Relaxed structures from a DFT study of Ga on As's site at the As core of the Lomer edge dislocation in GaAs (F-43m)

They can include metastable forms and reference structures, such as a clean host or a free molecule. Learned potentials proposed many of the starting structures, and made any amorphous part.

The defect in the dipole's cell (As279Ga281, charge -1), relaxed in r2SCAN:
560
Lattice="19.9079 -20.1493 -2.0116 19.9108 20.1493 1.9971 0 0 16.0337" pbc="T T T"
Ga 19.942 -17.995 -0.004
As 22.045 -16.562 -0.01
As 18.071 -16.501 -0.008
Ga 24.438 -12.283 -0.011
Ga 20.448 -12.247 -0.009
Ga 16.554 -12.141 -0.005
Ga 12.635 -11.989 -0.001
As 26.516 -10.885 -0.011
As 22.461 -10.809 -0.011
As 10.618 -10.676 -0.004
As 14.64 -10.678 -0.007
As 18.539 -10.749 -0.008
Ga 8.626 -6.676 -0.001
Ga 12.602 -6.676 -0.006
Ga 16.508 -6.565 -0.007
Ga 20.381 -6.474 -0.01
Ga 24.392 -6.464 -0.011
Ga 28.476 -6.38 -0.014
Ga 32.58 -6.384 -0.015
As 10.615 -5.366 -0.004
As 6.719 -5.226 -0.002
As 14.51 -5.226 -0.006
As 18.364 -5.037 -0.008
As 22.328 -5.025 -0.01
As 26.366 -4.972 -0.008
As 34.7 -5.002 -0.025
As 30.523 -4.866 -0.014
Ga 9.395 -1.242 -0.005
Ga 11.83 -1.243 -0.003
Ga 5.542 -0.823 -0.001
Ga 15.681 -0.823 -0.006
Ga 1.522 -0.739 0.002
Ga 19.701 -0.74 -0.006
Ga 23.748 -0.692 -0.004
Ga 37.291 -0.692 -0.005
Ga 27.858 -0.612 -0.001
Ga 33.184 -0.618 0.004
As 19.56 -19.399 1.996
Ga 18.295 -15.089 1.995
Ga 22.261 -15.139 1.994
As 20.335 -13.666 1.995
As 24.351 -13.737 1.993
As 16.475 -13.515 1.997
Ga 18.543 -9.358 1.996
Ga 22.467 -9.364 1.994
Ga 26.509 -9.392 1.994
Ga 10.616 -9.336 2
Ga 14.634 -9.335 1.997
As 8.605 -8.018 2.002
As 12.627 -8.018 1.998
As 16.585 -7.932 1.997
As 20.481 -7.896 1.995
As 24.473 -7.925 1.994
As 28.515 -7.876 1.994
Ga 10.612 -4.034 2
Ga 6.835 -3.865 2.002
Ga 14.39 -3.866 1.998
Ga 18.168 -3.625 1.996
Ga 22.144 -3.592 1.994
Ga 26.247 -3.505 1.994
Ga 34.82 -3.544 1.974
Ga 30.553 -3.362 1.985
As 8.786 -2.518 1.998
As 12.44 -2.519 2.002
As 5.111 -2.216 2.003
As 16.114 -2.215 1.999
As 20.054 -2.146 1.998
As 24.065 -2.113 1.999
As 32.834 -2.079 1.979
As 36.975 -2.115 1.998
As 28.232 -2.008 2.01
Ga 8.183 1.907 2
Ga 13.043 1.907 2
Ga 4.052 2.1 2.002
Ga 17.176 2.097 1.998
Ga 21.193 2.151 1.996
Ga 25.139 2.216 2.001
Ga 35.904 2.222 2.024
Ga 28.808 2.672 2.05
As 10.615 3.103 2
As 6.242 3.465 2
As 14.988 3.461 2.001
As 19.094 3.583 1.999
As 23.069 3.642 1.997
As 26.784 3.938 1.991
As 34.27 3.956 1.968
As 30.562 4.258 1.984
Ga 8.603 7.717 2
Ga 12.632 7.715 2
Ga 16.706 7.861 2
Ga 20.699 7.896 1.999
Ga 24.593 8.007 1.997
Ga 28.512 8.162 2
As 10.617 9.239 2.001
As 14.628 9.259 2
As 18.685 9.33 1.999
As 22.606 9.396 1.997
As 26.505 9.47 1.998
Ga 24.632 13.585 1.997
Ga 16.762 13.664 1.99
Ga 20.76 13.673 1.998
As 18.813 15.121 1.999
As 22.776 15.111 1.997
Ga 32.291 2.615 2.088
Ga 19.943 -17.995 3.997
As 22.046 -16.562 3.998
As 18.072 -16.5 3.999
Ga 24.438 -12.283 3.998
Ga 20.448 -12.246 3.999
Ga 16.554 -12.141 3.999
Ga 12.635 -11.989 3.997
As 26.516 -10.884 3.998
As 22.462 -10.809 3.999
As 10.618 -10.676 4.004
As 14.64 -10.678 4.001
As 18.539 -10.749 4
Ga 8.626 -6.676 4.006
Ga 12.602 -6.676 4.001
Ga 16.508 -6.564 4
Ga 20.382 -6.473 3.999
Ga 24.395 -6.461 3.998
Ga 28.481 -6.372 3.998
Ga 32.58 -6.377 3.997
As 10.614 -5.366 4.004
As 6.719 -5.226 4.006
As 14.51 -5.226 4.003
As 18.364 -5.036 4
As 22.329 -5.023 3.999
As 26.368 -4.968 3.998
As 34.692 -4.983 3.997
As 30.529 -4.856 3.998
Ga 9.395 -1.244 4.003
Ga 11.829 -1.245 4.005
Ga 5.549 -0.823 4.006
Ga 15.673 -0.824 4.002
Ga 1.536 -0.736 4.008
Ga 19.682 -0.74 4.001
Ga 23.703 -0.69 4
Ga 37.297 -0.661 3.994
Ga 27.797 -0.553 3.999
Ga 33.071 -0.631 3.995
As 7.748 0.524 4.004
As 13.477 0.524 4.005
As 3.679 0.696 4.006
As 17.546 0.694 4.003
As 21.566 0.75 4.001
As 25.575 0.816 4
As 35.404 0.815 3.994
As 29.297 1.312 3.996
Ga 31.764 1.304 3.999
Ga 10.616 4.632 4.005
Ga 6.405 4.909 4.005
Ga 14.826 4.907 4.005
Ga 18.881 5.007 4.003
Ga 22.852 5.055 4.002
Ga 26.683 5.301 3.999
Ga 34.376 5.287 3.996
Ga 30.534 5.537 3.996
As 8.584 6.211 4.005
As 12.649 6.209 4.005
As 16.791 6.407 4.005
As 20.811 6.475 4.003
As 24.667 6.633 4
As 28.531 6.825 3.999
As 32.535 6.828 3.996
Ga 10.619 10.747 4.004
Ga 14.638 10.753 4.004
Ga 18.681 10.777 4.004
Ga 22.602 10.789 4.002
Ga 26.508 10.815 4.001
As 16.675 12.213 4.003
As 20.662 12.249 4.002
As 24.557 12.216 4.001
As 12.63 12.269 4.005
Ga 22.967 16.525 4.001
Ga 18.99 16.56 4.003
As 21.082 18.003 4.002
Ga 32.291 2.612 5.913
Ga 28.808 2.672 5.944
As 19.54 -19.4 6
Ga 18.293 -15.09 6
Ga 22.26 -15.14 6.002
As 20.334 -13.667 6.004
As 24.35 -13.738 6.002
As 16.487 -13.499 6.014
Ga 18.543 -9.358 6.004
Ga 22.467 -9.363 6.003
Ga 26.509 -9.392 6.002
Ga 10.616 -9.334 6.005
Ga 14.634 -9.334 6.003
As 8.605 -8.017 6.01
As 12.627 -8.017 6.006
As 16.585 -7.932 6.005
As 20.481 -7.895 6.004
As 24.473 -7.925 6.002
As 28.515 -7.876 6.002
Ga 10.612 -4.034 6.008
Ga 6.835 -3.864 6.011
Ga 14.39 -3.865 6.006
Ga 18.168 -3.624 6.005
Ga 22.144 -3.592 6.004
Ga 26.247 -3.505 6.002
Ga 34.82 -3.544 6.021
Ga 30.555 -3.361 6.011
As 8.786 -2.518 6.007
As 12.44 -2.519 6.011
As 5.111 -2.216 6.01
As 16.114 -2.215 6.006
As 20.054 -2.146 6.004
As 24.065 -2.113 6
As 32.835 -2.079 6.012
As 36.974 -2.114 5.992
As 28.232 -2.009 5.987
Ga 8.183 1.907 6.009
Ga 13.043 1.907 6.009
Ga 4.052 2.1 6.011
Ga 17.176 2.098 6.007
Ga 21.192 2.151 6.007
Ga 25.138 2.216 5.999
Ga 35.905 2.223 5.965
As 10.615 3.103 6.009
As 6.242 3.465 6.009
As 14.987 3.462 6.009
As 19.093 3.584 6.008
As 23.068 3.642 6.007
As 26.784 3.938 6.006
As 34.269 3.956 6.023
As 30.563 4.256 6.009
Ga 8.603 7.718 6.009
Ga 12.632 7.717 6.009
Ga 16.705 7.862 6.009
Ga 20.698 7.897 6.007
Ga 24.593 8.008 6.004
Ga 28.512 8.162 5.997
As 10.618 9.24 6.009
As 14.628 9.261 6.009
As 18.685 9.331 6.008
As 22.606 9.396 6.006
As 26.505 9.47 6.003
Ga 24.632 13.585 6.005
Ga 16.754 13.676 6.008
Ga 20.759 13.674 6.006
As 18.812 15.122 6.006
As 22.775 15.112 6.005
Ga 19.935 -18.002 8.005
As 22.037 -16.565 8.006
As 18.062 -16.507 8.004
Ga 24.437 -12.284 8.006
Ga 20.448 -12.247 8.008
Ga 16.558 -12.131 8.014
Ga 12.633 -11.979 8.008
As 26.515 -10.885 8.006
As 22.461 -10.81 8.007
As 10.616 -10.669 8.014
As 14.641 -10.673 8.01
As 18.544 -10.743 8.012
Ga 8.626 -6.675 8.014
Ga 12.602 -6.675 8.009
Ga 16.508 -6.564 8.009
Ga 20.382 -6.472 8.007
Ga 24.393 -6.464 8.007
Ga 28.476 -6.379 8.009
Ga 32.58 -6.384 8.009
As 10.614 -5.365 8.012
As 6.719 -5.225 8.014
As 14.51 -5.225 8.011
As 18.364 -5.036 8.009
As 22.329 -5.024 8.008
As 26.366 -4.971 8.004
As 34.7 -5.002 8.019
As 30.523 -4.866 8.009
Ga 9.395 -1.242 8.012
Ga 11.83 -1.243 8.014
Ga 5.542 -0.823 8.014
Ga 15.68 -0.823 8.01
Ga 1.522 -0.739 8.014
Ga 19.701 -0.74 8.008
Ga 23.747 -0.692 8.003
Ga 37.292 -0.692 7.994
Ga 27.856 -0.611 7.998
Ga 33.187 -0.619 7.987
As 7.744 0.523 8.012
As 13.481 0.523 8.013
As 3.668 0.694 8.014
As 17.557 0.693 8.01
As 21.593 0.747 8.008
As 25.636 0.823 8.003
As 35.408 0.828 7.984
As 29.298 1.361 7.988
As 31.783 1.379 8.012
Ga 10.616 4.631 8.014
Ga 6.405 4.909 8.013
Ga 14.827 4.906 8.013
Ga 18.881 5.006 8.012
Ga 22.851 5.054 8.009
Ga 26.681 5.308 8.001
Ga 34.387 5.318 8.002
Ga 30.523 5.569 7.983
As 8.583 6.211 8.013
As 12.65 6.209 8.013
As 16.791 6.407 8.013
As 20.811 6.475 8.012
As 24.664 6.635 8.01
As 28.518 6.844 8.01
As 32.534 6.839 8.006
Ga 10.619 10.748 8.014
Ga 14.638 10.753 8.014
Ga 18.681 10.777 8.012
Ga 22.602 10.789 8.01
Ga 26.508 10.815 8.007
As 16.676 12.213 8.013
As 20.662 12.249 8.011
As 24.557 12.216 8.008
As 12.63 12.269 8.013
Ga 22.967 16.526 8.009
Ga 18.99 16.56 8.01
As 21.082 18.003 8.007
As 19.539 -19.401 10.013
Ga 18.286 -15.098 10.012
Ga 22.255 -15.143 10.011
As 20.327 -13.671 10.011
As 24.346 -13.74 10.01
As 16.478 -13.51 10.014
Ga 18.547 -9.35 10.013
Ga 22.467 -9.364 10.011
Ga 26.507 -9.395 10.011
Ga 10.615 -9.329 10.017
Ga 14.634 -9.33 10.014
As 8.603 -8.014 10.019
As 12.627 -8.013 10.015
As 16.586 -7.93 10.014
As 20.485 -7.891 10.012
As 24.473 -7.927 10.011
As 28.514 -7.881 10.011
Ga 10.612 -4.034 10.017
Ga 6.835 -3.864 10.019
Ga 14.39 -3.865 10.015
Ga 18.17 -3.624 10.013
Ga 22.147 -3.591 10.012
Ga 26.242 -3.515 10.009
Ga 34.816 -3.525 10.009
Ga 30.539 -3.365 10.011
As 8.786 -2.518 10.015
As 12.44 -2.518 10.019
As 5.11 -2.216 10.019
As 16.116 -2.215 10.015
As 20.058 -2.146 10.013
As 24.072 -2.112 10.01
As 36.977 -2.115 10.004
As 28.239 -2.02 10.009
As 32.823 -2.024 10.006
Ga 8.179 1.906 10.017
Ga 13.045 1.906 10.017
Ga 4.045 2.097 10.018
Ga 17.181 2.096 10.015
Ga 21.2 2.146 10.013
Ga 25.145 2.205 10.007
Ga 35.904 2.202 9.992
Ga 28.804 2.682 9.994
Ga 32.259 2.675 10.014
As 10.614 3.102 10.017
As 6.237 3.463 10.016
As 14.991 3.46 10.017
As 19.1 3.581 10.016
As 23.077 3.638 10.013
As 26.779 3.939 10.009
As 34.277 3.944 10.008
As 30.533 4.287 10.005
Ga 8.602 7.717 10.018
Ga 12.632 7.715 10.018
Ga 16.706 7.861 10.017
Ga 20.699 7.896 10.016
Ga 24.592 8.009 10.013
Ga 28.509 8.174 10.011
As 10.617 9.239 10.017
As 14.628 9.259 10.017
As 18.686 9.33 10.017
As 22.605 9.397 10.015
As 26.501 9.477 10.015
Ga 24.632 13.586 10.012
Ga 16.763 13.664 10.026
Ga 20.76 13.674 10.015
As 18.813 15.121 10.014
As 22.776 15.112 10.013
Ga 19.935 -18.002 12.021
As 22.037 -16.565 12.016
As 18.062 -16.507 12.02
Ga 24.436 -12.286 12.014
Ga 20.447 -12.248 12.015
Ga 16.558 -12.131 12.013
Ga 12.633 -11.979 12.023
As 26.514 -10.888 12.014
As 22.46 -10.811 12.014
As 10.616 -10.669 12.02
As 14.641 -10.674 12.017
As 18.544 -10.743 12.013
Ga 8.626 -6.675 12.025
Ga 12.602 -6.675 12.02
Ga 16.508 -6.563 12.018
Ga 20.383 -6.471 12.017
Ga 24.393 -6.465 12.015
Ga 28.477 -6.38 12.014
Ga 32.58 -6.384 12.014
As 10.614 -5.365 12.022
As 6.719 -5.225 12.023
As 14.51 -5.225 12.02
As 18.365 -5.035 12.017
As 22.331 -5.022 12.017
As 26.368 -4.972 12.015
As 34.689 -4.981 12.014
As 30.528 -4.862 12.014
Ga 9.395 -1.242 12.02
Ga 11.83 -1.243 12.022
Ga 5.541 -0.824 12.023
Ga 15.682 -0.824 12.019
Ga 1.522 -0.741 12.024
Ga 19.703 -0.741 12.018
Ga 23.747 -0.695 12.016
Ga 37.3 -0.697 12.011
Ga 27.844 -0.618 12.016
Ga 33.214 -0.623 12.013
As 7.743 0.523 12.021
As 13.482 0.523 12.022
As 3.667 0.694 12.023
As 17.559 0.693 12.019
As 21.596 0.747 12.018
As 25.636 0.822 12.017
As 35.414 0.825 12.011
As 29.285 1.358 12.014
As 31.769 1.352 12.016
Ga 10.615 4.63 12.021
Ga 6.402 4.907 12.021
Ga 14.828 4.905 12.021
Ga 18.885 5.004 12.02
Ga 22.857 5.05 12.018
Ga 26.686 5.304 12.015
Ga 34.375 5.305 12.013
Ga 30.528 5.574 12.014
As 8.581 6.208 12.021
As 12.65 6.207 12.021
As 16.794 6.404 12.021
As 20.816 6.471 12.019
As 24.669 6.633 12.017
As 28.52 6.843 12.015
As 32.537 6.843 12.012
Ga 10.618 10.743 12.023
Ga 14.638 10.749 12.023
Ga 18.684 10.772 12.024
Ga 22.601 10.79 12.019
Ga 26.506 10.821 12.017
As 16.678 12.205 12.027
As 20.662 12.249 12.019
As 24.554 12.22 12.018
As 12.63 12.264 12.023
Ga 22.967 16.525 12.018
Ga 18.993 16.555 12.018
As 21.08 18.002 12.016
As 19.539 -19.4 14.026
Ga 18.292 -15.091 14.025
Ga 22.259 -15.14 14.02
As 20.333 -13.668 14.019
As 24.35 -13.738 14.018
As 16.487 -13.499 14.013
Ga 18.542 -9.358 14.022
Ga 22.466 -9.365 14.018
Ga 26.507 -9.396 14.017
Ga 10.616 -9.334 14.028
Ga 14.634 -9.334 14.024
As 8.605 -8.017 14.028
As 12.627 -8.017 14.023
As 16.585 -7.932 14.022
As 20.481 -7.896 14.02
As 24.473 -7.927 14.019
As 28.514 -7.881 14.017
Ga 10.612 -4.033 14.026
Ga 6.835 -3.864 14.028
Ga 14.391 -3.864 14.024
Ga 18.171 -3.624 14.022
Ga 22.148 -3.591 14.021
Ga 26.242 -3.515 14.021
Ga 34.816 -3.525 14.019
Ga 30.539 -3.365 14.018
As 8.786 -2.518 14.024
As 12.44 -2.518 14.028
As 5.11 -2.216 14.028
As 16.116 -2.215 14.024
As 20.058 -2.146 14.023
As 24.073 -2.112 14.023
As 36.976 -2.115 14.019
As 28.24 -2.02 14.022
As 32.822 -2.024 14.02
Ga 8.179 1.906 14.026
Ga 13.045 1.906 14.025
Ga 4.045 2.097 14.028
Ga 17.181 2.096 14.023
Ga 21.201 2.146 14.023
Ga 25.145 2.205 14.027
Ga 35.904 2.203 14.029
Ga 28.804 2.683 14.033
Ga 32.259 2.674 14.019
As 10.614 3.101 14.025
As 6.237 3.463 14.025
As 14.991 3.46 14.026
As 19.1 3.581 14.025
As 23.077 3.638 14.024
As 26.779 3.939 14.022
As 34.277 3.944 14.017
As 30.532 4.288 14.022
Ga 8.602 7.715 14.025
Ga 12.632 7.713 14.025
Ga 16.707 7.858 14.025
Ga 20.702 7.892 14.023
Ga 24.593 8.009 14.021
Ga 28.508 8.174 14.02
As 10.617 9.236 14.025
As 14.628 9.256 14.025
As 18.689 9.324 14.024
As 22.606 9.396 14.021
As 26.501 9.477 14.02
Ga 24.632 13.586 14.023
Ga 16.756 13.675 14.025
Ga 20.759 13.673 14.024
As 18.812 15.122 14.023
As 22.774 15.112 14.023
As 7.744 0.523 16.03
As 13.481 0.523 16.03
As 3.668 0.694 16.033
As 17.558 0.693 16.028
As 21.594 0.747 16.028
As 25.638 0.822 16.031
As 35.407 0.828 16.038
As 29.299 1.362 16.039
As 31.782 1.381 16.022
Ga 10.615 4.63 16.029
Ga 6.404 4.908 16.03
Ga 14.827 4.905 16.029
Ga 18.882 5.006 16.028
Ga 22.852 5.053 16.028
Ga 26.681 5.308 16.03
Ga 34.388 5.319 16.022
Ga 30.522 5.57 16.044
As 8.583 6.209 16.03
As 12.649 6.208 16.03
As 16.792 6.405 16.029
As 20.813 6.473 16.028
As 24.665 6.635 16.024
As 28.517 6.845 16.02
As 32.534 6.839 16.019
Ga 10.618 10.743 16.028
Ga 14.638 10.748 16.028
Ga 18.685 10.772 16.025
Ga 22.603 10.788 16.026
Ga 26.509 10.815 16.028
As 16.679 12.204 16.023
As 20.663 12.248 16.027
As 24.557 12.216 16.026
As 12.63 12.264 16.028
Ga 22.966 16.525 16.027
Ga 18.992 16.556 16.029
As 21.08 18.003 16.027
